gaseous BH2(CF3), name: (trifluoromethyl)borane | B2GP-PLYP-D3(BJ)//ωB97X-D3(BJ) (remark: not checked against measurements) | vertical electron affinity: 0.61 eV | adiabatic electron affinity: 0.90 eV | anion vertical detachment energy: 1.16 eV
isolated neutral Fe–La diatomic system, lowest potential curve found, separated-atom asymptote set to zero | scalar-relativistic LDA (remark: not checked against measurements) | interaction energy (1.3 Å apart): 21.21 eV | interaction energy (1.4 Å apart): 9.367 eV | interaction energy (1.5 Å apart): 2.172 eV | interaction energy (1.6 Å apart): -2.028 eV | interaction energy (1.8 Å apart): -5.281 eV | interaction energy (2 Å apart): -5.501 eV
adsorbed MoOBr<sub>2</sub> on β-phase Mo<sub>2</sub>N(001) with a mixed Mo–N termination | r²SCAN+rVV10//rev-vdW-DF2 (remark: the same calculation in rev-vdW-DF2 missed its lab check on binding energies; some starts fell apart, so it may be short-lived) | harmonic free energy of adsorption at 10 Pa (200 °C): -3.53 eV | harmonic free energy of adsorption at 10 Pa (300 °C): -3.23 eV | harmonic free energy of adsorption at 10 Pa (400 °C): -2.93 eV
α-AlF<sub>3</sub>(01-12) with a single AlF<sub>3</sub> ad-unit, reaction Al* + 3 F* + 2 CH4(g) → AlF(CH3)2(g) + 2 HF(g) at the added Al atom (originally bonded to 5 F), surface unit cell of 1.92 nm² | ωB97M-V//r²SCAN+rVV10 (remark: r2SCAN+rVV10 missed its lab check on which materials etch) | overall reaction energy per atom removed: 6.99 eV
the reaction NH* + O* → OH* + N* on Si-terminated IrSi(011) (axes b < a < c) | harmonic transition-state theory on rev-vdW-DF2 (remark: this method missed its lab check on barriers) | log10 of the forward rate constant in s⁻¹ (200 °C, per site at unit coverages): 12.3 | log10 of the forward rate constant in s⁻¹ (300 °C, per site at unit coverages): 12.4 | log10 of the forward rate constant in s⁻¹ (400 °C, per site at unit coverages): 12.5 | log10 of the backward rate constant in s⁻¹ (300 °C, per site at unit coverages): 8.6
the aqueous half-reaction [Ru(OH)4(H2O)2] + e⁻ ⇌ [Ru(OH)4(H2O)2]⁻ | PBE0-D3(BJ)/SMD//B3LYP-D4 with no outer waters and a literature proton hydration energy (remark: the same calculation in ωB97M-V/SMD missed its lab check; the method's mean absolute error on like measurements is 0.38 V) | standard reduction potential vs SHE: -0.31 V
cubic AlSb (space group F-43m), glide on (111) with slip vector 1/2[1-10], shuffle-set slip, in-plane biaxial strain of −2% (negative = compressive) | HSE06 on r²SCAN geometries (remark: not checked against measurements) | unstable stacking fault energy (relaxed only along the normal): 963 mJ/m²
interstitial H in amorphous In-Ga-Zn oxide (In:Ga:Zn = 5:1:3), 168-atom sample no. 6 | r²SCAN (remark: a learned potential made the glass; the activation energy is too high, to judge by measurements) | long-range migration barrier from the deepest site (charge +1): 1.36 eV
amorphous In-Ga-Zn oxide (In:Ga:Zn = 3:2:1), O atom (bonded to 1 In, 1 Ga and 1 Zn; 2.81 Å from the defect) at an O vacancy holding one H (charge +1; as H on metal; the missing O was bonded to 2 In, 1 Ga and 1 Zn; nearest metals Ga at 1.9 Å, Zn at 2.5 Å, In at 2.7 Å, In at 3.1 Å and In at 3.6 Å) | r²SCAN (remark: such values missed their lab check; a learned potential made the glass) | quadrupole coupling C_Q of ¹⁷O: 5.72 MHz | field-gradient asymmetry η: 0.44
a-SiO<sub>2</sub> with 4.1 surface OH sites per nm², band of the Hf-N stretch of N bonded to two C and Hf (mixed with the rock of CH3 bonded to C; 2 modes per cell) at the reacting site after the step O-H* + O-Hf(NEtMe)3* → (O)2Hf(NEtMe)2* + HNEtMe (earlier: Hf(NEtMe)4 binds at O-H and loses NEtMe as HNEtMe), 1.5 nm² supercell | PBEsol (remark: one small patch, and a learned potential made the glass; the product may have lower forms) | mean length of the stretching bonds: 1.990 Å
cubic Si (space group Fd-3m), under uniaxial strain perpendicular to (100), in-plane lattice parameters fixed | PBEsol | true tensile stress (at 18% tensile strain): 22.3 GPa | true tensile stress (at 21% tensile strain): 24.4 GPa | true tensile stress (at 24% tensile strain): 25.8 GPa | true tensile stress (at 27% tensile strain): 26.7 GPa | true tensile stress (at 30% tensile strain): 27.1 GPa | true tensile stress (at 33% tensile strain): 26.9 GPa
bare Rh(111) surface, surface Rh atom (bonded to 9 Rh, and to 2 C of the adsorbate; 0.2 Å above the adsorbate-free surface's top heavy atom; one of 3 alike) beside intact adsorbed benzene, coverage = 1.01/nm2 | r²SCAN ΔSCF on r²SCAN+rVV10 geometries (remark: its lab check passed, but had no case like this) | core-level Rh 3d5/2 binding energy (from the Fermi level, calibrated to one measured line): 307.15 eV | core-level Rh 3d5/2 binding-energy shift (relative to the substrate's own line): -0.07 eV | initial-state part of the Rh 3d5/2 shift (relative to the substrate's own line): -0.32 eV | final-state (screening) part of the Rh 3d5/2 shift (relative to the substrate's own line): 0.25 eV
isolated neutral He–Fe diatomic system, unrestricted formalism, lowest electronic state obtained | scalar-relativistic r²SCAN | expectation value of S² (1.2 Å apart): 2.51 | expectation value of S² (1.3 Å apart): 6.02 | expectation value of S² (1.4 Å apart): 6.02 | expectation value of S² (1.5 Å apart): 6.02 | expectation value of S² (1.6 Å apart): 6.02 | expectation value of S² (1.8 Å apart): 6.02
orthorhombic (Pca2_1) Hf<sub>0.5</sub>Zr<sub>0.5</sub>O<sub>2</sub>(111) ferroelectric capacitor with Ru(0001) electrodes at zero bias, 6 cation planes thick, ordered alloy, hcp Ru strained to fit the film, abrupt single-domain model, polarization counted from cubic fluorite, with Al in place of all the outermost cations and 1/2 O removed for each outermost cation at its top interface, polarized away from the top interface, at the interface that the polarization points toward | r²SCAN+rVV10 (remark: not checked against measurements) | areal density of contacts from the film's O to the electrode's Ru: 6.6 per nm² | shortest length of contacts from the film's O to the electrode's Ru: 2.04 Å | mean length of contacts from the film's O to the electrode's Ru: 2.09 Å | areal density of contacts from the film's Zr to the electrode's Ru: 17.7 per nm² | shortest length of contacts from the film's Zr to the electrode's Ru: 2.95 Å | mean length of contacts from the film's Zr to the electrode's Ru: 3.40 Å
an O vacancy near the interface of amorphous SiO2 on amorphous InGaZnO4 (model 2), 1.8 Å into the amorphous SiO2 from interface 1, total charge 0, reaction: Si-Si + H2 → Si-H + H-Si | HSE06 (remark: one path at one site in one model; may include a change elsewhere in the stack; not checked against measurements) | energy of the initial state relative to the neutral site alone and H2 in the gas: 0.17 eV | energy of the transition state relative to the neutral site alone and H2 in the gas: 1.78 eV | energy of the final state relative to the neutral site alone and H2 in the gas: -1.63 eV
single Co adatom on Pd(1 ML, pseudomorphic)/Ru(0001) | PBEsol (remark: the same calculation in r2SCAN+rVV10 missed its lab check on metal adatoms; the added element's arrangement is assumed) | adsorption energy from the free atom (negative if bound): -3.556 eV
a rearranged form of hydroxylated hexagonal La2O3(0001), with OH, after adsorbing 6.7 HF per nm², 1.20 nm² cell | HSE06//r²SCAN+rVV10 (remark: a rebuilt layer, which a real surface needn't reach) | highest occupied level of the slab's upper half (relative to vacuum): -6.44 eV | lowest unoccupied level of the slab's upper half (relative to vacuum): -1.14 eV
cubic Ga<sub>2</sub>PdLi (space group Fm-3m), r2SCAN-relaxed structure | HSE06 + Boltzmann transport with a constant mean free path (remark: not checked against measurements) | transverse orbital magnetoresistance Δρ/ρ (averaged over three axes, with field times mean free path at 100 T nm): 0.58 % | transverse orbital magnetoresistance Δρ/ρ (averaged over three axes, with field times mean free path at 1000 T nm): 18 % | longitudinal orbital magnetoresistance Δρ/ρ (averaged over three axes, with field times mean free path at 100 T nm): 0.51 % | longitudinal orbital magnetoresistance Δρ/ρ (averaged over three axes, with field times mean free path at 1000 T nm): 17 %
zinc-blende BP, interstitial Si atom | DD-RSH-CAM (remark: a lower state may be missing; a further charge may be stable; this method missed its lab check) | highest stable charge: 2 e | lowest stable charge: 0.00 e
a free-standing (111) film of 5 cation layers cut from polar orthorhombic (Pca21) HfO2, polar axis c, with 2 × (F⁻ added on the positive face and O replaced by F on the negative face) per 45 Å² cell | r²SCAN+rVV10 (remark: not checked against measurements; the k-mesh can miss a band edge) | electron affinity (from the bulk band edge, polarization's positive face): 1.55 eV | electron affinity (from the bulk band edge, polarization's negative face): 1.50 eV
Hf<sub>0.5</sub>Zr<sub>0.5</sub>O<sub>2</sub> in the monoclinic P21/c structure, cation sublattice 12.5% occupied by Mo and 6.25% vacant to compensate the dopant charge, zero external stress, random alloy modelled by one Zr<sub>14</sub>Hf<sub>12</sub>Mo<sub>4</sub>O<sub>64</sub> SQS | r²SCAN+rVV10 | monoclinic angle: 98.6 degrees | volume per cation site: 34.39 Å³
amorphous InGaZnO<sub>4</sub> with a low mass density of 5.24 g cm⁻³, Zn atom (bonded to 4 O; 3.49 Å from the defect) at interstitial H (charge +1; as a hydroxyl; nearest metals Ga at 2.4 Å, Zn at 2.5 Å, Ga at 2.7 Å, Ga at 3.4 Å and Zn at 3.5 Å) | r²SCAN (remark: such values missed their lab check; a learned potential made the glass) | quadrupole coupling C_Q of ⁶⁷Zn: -27.3 MHz | field-gradient asymmetry η: 0.36
nonpolar orthorhombic Pbcn HfO<sub>2</sub> co-doped with 12.5 cat.% Gd and 6.25 cat.% Ti and charge-compensated by vacancies on 3.12% of the oxygen sites, zero external stress, random alloy modelled by one Hf<sub>26</sub>Gd<sub>4</sub>Ti<sub>2</sub>O<sub>62</sub> SQS | PBEsol (remark: not checked against measurements; 4f levels left out) | calculated band gap (counting any defect levels): 3.34 eV
ZnO (space group P63mc) doped with 2.6×10²¹ cm⁻³ La (6.25% of the Zn sublattice), periodic dopants in the neutral charge state, lattice vectors of the r2SCAN-relaxed undoped host, spin-orbit effects omitted | HSE06 on r²SCAN geometries (remark: not checked against measurements) | shift on doping of the lowest level into which the valence band edge splits: -0.601 eV | spectral weight of the lowest level into which the valence band edge splits: 7 % | shift on doping of the second-lowest level into which the valence band edge splits: 0.016 eV | spectral weight of the second-lowest level into which the valence band edge splits: 75 %